Simulation summary

| Formula | Symmetry | System | Theory | Remark | Total spin magnetic moment of the cell [Bohr magnetons] | max. atomic spin moment m_s [Bohr magnetons] |
|---|---|---|---|---|---|---|
| MgZn5S5Se | No. 160 | As at the S position (site 4 of 5), 1 in 20 | GGA-PBEsol | doubtful: the moment doesn't fit the electron count, so bands are partly filled on this k-mesh | 0.778 | 0.283 |